Simulation summary

With r2SCAN+rVV10, we obtain for BCl3 adsorbed on bare InP(110) (coverage 0.68 per nm², intact) a shortest adsorbate–surface B–P distance of 2.00 Å and a largest change in B–Cl bond distance upon adsorption of 0.168 Å.